When Y3N2 (R-3m) is calculated with rVV10, the lowest zone-center optical phonon frequency (negative if imaginary) is 87.47 cm^-1.
When CsRbTeF₆ (P3, trigonal) is calculated with r²SCAN, the static k value is 8.1.
When the sodium yttrium indium iodide Na₂YInI₆ (R3, rhombohedral) is calculated with HSE06, the electron effective mass m* is 1.00 m₀.
We ran PBEsol+D3(BJ) on CsAsTe₂ (R3m, rhombohedral) and found that its directionally averaged hole effective mass (harmonic mean) is 0.870 m₀.
We ran r²SCAN on SnSi₇C₈ (F4̄3m, cubic) and found that its directionally averaged hole effective mass (harmonic mean) is 0.614 m₀.
When La₂IrAg intermetallic (P4/mmm, tetragonal) is calculated with rMS-RPBEl, the theoretical band gap Eg is 0.00 eV.
When Ga₂Al₂P₃N (R3m, rhombohedral) is calculated with PBEsol (remark: doubtful: the gap is so narrow that the bands may be inverted), the directionally averaged hole effective mass (harmonic mean) is 0.237 m₀.
When Sn₂SeS₃ (R3̄m, rhombohedral) (-2.4% (0001) biaxial strain) is calculated with SCAN+rVV10, the strain energy is 9.057 meV atom⁻¹ and the mean biaxial stress (tension positive) is -2.477 GPa.